Calculated properties

* SrPtCuZn (space group R3m), neutral Sr interstitial, 32-atom cell: DFT-PBEsol density of states within about 0.4 eV of the Fermi level 0.397 states/eV per atom
* zirconium ruthenium aluminum carbide Zr₄RuAlC₂ (space group P6̄m2), N substituting for C, 1 in every 8 substituted: PET-MAD-S 1.6 (machine-learned potential) substitution energy -2.04 eV
* Ti2SnPtSe8 (space group C2/m): HSE06+D3 volume 23.2 Å³/atom
* rutile VO₂ (space group P4₂/mnm), H substituting for O, 1 in every 16 substituted: DFT (r2SCAN) density of states within about 0.4 eV of the Fermi level 0.405 states/eV per atom, spin polarisation near the Fermi level 99.83 %, net spin moment of the cell 9 μB, largest spin moment on one atom 1.147 μB
* Hf-V-Ga compound HfVGa (space group P4/nmm), (100) surface plane, 5.5 Å slab: DFT (LDA) (remark: doubtful: it includes the strain energy of another functional's geometry) surface energy 2.59 J/m2
* HfPo (space group P6₃/mmc): PET-MAD-S 1.6 (machine-learned potential) formation energy -0.16 eV/atom
* barium lanthanum aluminum oxide BaLaAl₂O₆ (space group Fm3̄m), neutral La vacancy, supercell of 40 atoms: hybrid DFT (HSE06) density of states within about 0.4 eV of the Fermi level 0.653 states/eV per atom
* thallium nickel oxide TlNiO₃ (space group Pnma), (100) surface plane, 10.6 Å slab: hybrid DFT (HSE06) (remark: doubtful: it includes the strain energy of another functional's geometry) surface energy 0.90 J/m2